Simulation summary

Compound, Space group, Theory, Mean atomic volume [Å3/atom]
C15H10Se2, "P-1, triclinic", r2SCAN+D3(BJ), 10.9